Compound & Space group & Case & observed & Functional & Remark & Electron affinity [eV] \\
\hline
CdBaSbF & P4/nmm & (1 0 0) face, thickness t = 4.6 Å & - & HSE06@PBE & - & 2.81 \\
ordered Mg0.5Cd0.5Cl2 & P2/c & two-dimensional crystal, 1 layer & - & PBE+D3(BJ) & - & 3.61 \\
rock-salt PbSe & Fm-3m & (001) surface, 15.5 Å film & PbSe (Fm-3m): electron affinity 4.2 eV & LDA & - & 4.07 \\
Au$_2$O$_3$ & Fdd2 & (0 1 0) face, thickness t = 6.5 Å & - & PBE & - & 6.43 \\
CuLiS$_2$ & Pnnm & (1 0 0) face, thickness t = 11.7 Å & - & PBE+D3(BJ) & - & 5.21 \\
AlGaInP$_3$ & Imm2 & (0 1 0) face, thickness t = 4.0 Å & - & r2SCAN & - & 3.68 \\
cubic SrF2 & Fm-3m & (111) surface, 6.6 Å film & - & HSE06@PBE & - & 1.12 \\
GeTiO$_3$ & - & antimony on the germanium site in a sheet, 1 of 6 replaced & - & PBEsol & doubtful & 3.60 \\
SnGeO$_4$ & I4$_1$md & (1 1 0) face, thickness t = 4.6 Å & - & LDA & - & 6.47 \\
vacancy-ordered double perovskite HfCs$_2$Cl$_6$ & - & (1 1 1) face, thickness t = 11.9 Å & - & HSE06@PBE & - & 1.95 \\
rhombohedral BiI$_3$ & - & nanosheet, 2 monolayers & - & LDA & - & 4.27 \\
zinc blende ZnTe & - & (1 1 0) face, thickness t = 6.6 Å & ZnTe (cubic, F-43m): electron affinity 3.53 eV (298 K) & PBE & - & 3.57 \\
KI & Pm-3m & (110) surface, 15.4 Å film & KI (Fm-3m): electron affinity 1.2 eV & PBE & - & 1.98 \\
hexagonal-diamond Ge & - & (0001) face, H-capped slab of thickness 6.6 Å & - & PBEsol & - & 3.99 \\
CaZn2Sb2 & P-3m1 & (11-20) surface, 9.0 Å film & - & PBE & - & 3.32 \\
MgCdCl2Br2 & Cm & free-standing 2D crystal, 3 layers & - & PBE+D3(BJ) & doubtful & 3.76 \\
rock salt RbH & Fm-3m & (0 0 1) face, thickness t = 11.9 Å & - & LDA & - & 0.61 \\
GaIn$_4$As$_2$Sb$_3$ & Cm & (0 1 0) face, thickness t = 4.4 Å & - & PBEsol & - & 3.74 \\
AlSe & C2/m & nanosheet, 1 monolayer & - & LDA & - & 3.82 \\
Zn$_3$MgO$_4$ & Cm & (0 1 0) face, thickness t = 6.5 Å & - & RPBE & - & 3.33 \\
ZrSiO4 & - & (001) film, about 8 Å thick & - & LDA & - & 3.71 \\
Rb$_5$H$_4$Cl & I4/mmm & (0 0 1) face, thickness t = 12.4 Å & - & r2SCAN & - & 0.55 \\
TiHfO$_4$ & P2$_1$/m & (0 1 0) face, thickness t = 5.5 Å & - & HSEsol & - & 3.23 \\
In2GaP3 & I-4m2 & (100) surface, 6.1 Å film & - & PBEsol & - & 4.82 \\
orthorhombic MgSiN$_2$ & - & (0 1 0) face, thickness t = 12.9 Å & - & AM05 & - & 2.16 \\
zinc blende SiGe & - & (1 1 0) face, H-capped slab of thickness 15.7 Å & - & LDA & - & 3.74 \\
SnBaS$_2$ & - & (010)-oriented film, approximately 12 Å thick & - & HSE06@PBE & - & 1.68 \\
HgCdTe$_2$ & P3m1 & (11-20) face, thickness t = 4.6 Å & - & PBEsol & - & 3.42 \\
Nb2O5 & Pmmn & (010) surface, 6.4 Å film & Nb2O5 (phase not stated): electron affinity 4.33 eV & PBE & - & 4.13 \\
OsSe$_2$ & - & (001)-oriented film, approximately 9 Å thick & - & PBE & - & 4.45 \\
Hf2SnS6 & C2/m & sheet, 2 layers & - & rev-vdW-DF2 & - & 5.77 \\
tetragonal ZrOS & P4/nmm & (1 0 0) face, thickness t = 9.0 Å & - & LDA & - & 4.75 \\